Calculated properties

crystal, system, functional, remark, result
reaction of WOF₄ with HBr to form WOBrF₃ and HF in the gas phase, -, CCSD(T)//ωB97X-D3(BJ), the same calculation in ωB97M-V missed its lab check on transition metals' reaction enthalpies, enthalpy of reaction at 298 K 24.1 kJ mol⁻¹
gas-phase oxidative addition Pt(CH3)2(cod) + H2S → PtH(CH3)2(cod)(SH), "cod: 1,5-cyclooctadiene", PW6B95-D3(BJ)//ωB97X-D3(BJ), the same calculation in ωB97M-V missed its lab check on transition metals' reaction enthalpies; the path may end in a higher isomer of the product, enthalpy of reaction at 298 K 30.9 kJ mol⁻¹
"MoO₂Cl₂ + N₂H₄ → MoO(NH₂NH)(OH)Cl₂ (addition, gas phase)", -, CCSD(T)//ωB97X-D3(BJ), not checked against measurements, enthalpy of reaction at 298 K -37.4 kJ mol⁻¹
gas-phase oxidative addition of HF to Pt(CH₃)₂ to form PtH(CH₃)₂F, -, PBE0-D3(BJ)//ωB97X-D3(BJ), the same calculation in ωB97M-V missed its lab check on transition metals' reaction enthalpies, enthalpy of reaction at 298 K -19.4 kJ mol⁻¹
gas-phase ligand exchange Al(N(CH₃)₂)3 + Si₂H₆ → AlH(N(CH₃)₂)2 + CH₃N(CH₃)SiH₂SiH₃, -, PBE0-D3(BJ)//ωB97X-D3(BJ), not checked against measurements, enthalpy of reaction at 298 K 34.3 kJ mol⁻¹
exchange reaction WH₂Cl₃(g) + AlH₃(g) → WH₃Cl₂(g) + AlH₂Cl(g), -, PW6B95-D3(BJ)//ωB97X-D3(BJ), not checked against measurements; a structure keeps a stray imaginary mode; strong spin-orbit coupling is left out, enthalpy of reaction at 298 K -54.3 kJ mol⁻¹
gas-phase oxidative addition of SiH₂Cl₂ to Mo(CH₂CHCHCH₂)₂ to form Mo(CH₂CHCHCH₂)₂(SiH₂Cl)Cl, -, PW6B95-D3(BJ)//ωB97X-D3(BJ), the same calculation in ωB97M-V missed its lab check on transition metals' reaction enthalpies, enthalpy of reaction at 298 K -136.5 kJ mol⁻¹
exchange reaction MoBr₄(g) + AlI₃(g) → MoBr₃I(g) + AlBrI₂(g), -, CCSD(T)//ωB97X-D3(BJ), not checked against measurements, enthalpy of reaction at 298 K -13.9 kJ mol⁻¹
reaction of MoH₃Cl₂ with H₂ to form MoH₄Cl and HCl in the gas phase, -, PBE0-D3(BJ)//ωB97X-D3(BJ), the same calculation in ωB97M-V missed its lab check on transition metals' reaction enthalpies, enthalpy of reaction at 298 K 141.8 kJ mol⁻¹
exchange reaction VOCl₃(g) + SiH(CH₃)₃(g) → VH(O)Cl₂(g) + SiCl(CH₃)₃(g), -, r2SCAN-D4//ωB97X-D3(BJ), not checked against measurements, enthalpy of reaction at 298 K 34.5 kJ mol⁻¹
gas-phase formation of Sc(SiCl₃)Cl₂ and SiCl₄ from ScCl₃ and Si₂Cl₆ by silylation, -, PW6B95-D3(BJ)//ωB97X-D3(BJ), not checked against measurements; an atom bridges the metal and another atom in the product, enthalpy of reaction at 298 K 53.5 kJ mol⁻¹
gas-phase AlH(CH₃)₂ + HN(CH₃)₂ ⟶ AlH(N(CH₃)₂)(CH₃) + CH₄, -, ωB97M-V//ωB97X-D3(BJ), -, enthalpy of reaction at 298 K -101.1 kJ mol⁻¹; free enthalpy of reaction Δ_rG at 100 °C and 1 bar -86.6 kJ mol⁻¹; free enthalpy of reaction Δ_rG at 200 °C and 1 bar -83.0 kJ mol⁻¹; free enthalpy of reaction Δ_rG at 300 °C and 1 bar -79.3 kJ mol⁻¹; free enthalpy of reaction Δ_rG at 400 °C and 1 bar -75.7 kJ mol⁻¹
reaction of RuF₅ with H₂O₂ to form Ru(OOH)F₄ and HF in the gas phase, -, PBE0-D3(BJ)//ωB97X-D3(BJ), the same calculation in ωB97M-V missed its lab check on transition metals' reaction enthalpies, enthalpy of reaction at 298 K -65.6 kJ mol⁻¹
reaction of MoF₅I with HI to form MoF₄I₂ and HF in the gas phase, -, PW6B95-D3(BJ)//ωB97X-D3(BJ), the same calculation in ωB97M-V missed its lab check on transition metals' reaction enthalpies, enthalpy of reaction at 298 K 4.1 kJ mol⁻¹
the gas-phase ligand exchange RuH3(O)F + SiH4 → RuH4(O) + SiH3F, -, PW6B95-D3(BJ)//ωB97X-D3(BJ), "not checked against measurements; a species has a lower, rearranged form", enthalpy of reaction at 298 K -138.1 kJ mol⁻¹
protonolysis reaction HfCl₄ + (CH₃)₂NNH₂ → Hf(CH₃N(CH₃)NH)Cl₃ + HCl in the gas phase, -, PBE0-D3(BJ)//ωB97X-D3(BJ), the same calculation in ωB97M-V missed its lab check on transition metals' reaction enthalpies, enthalpy of reaction at 298 K 14.2 kJ mol⁻¹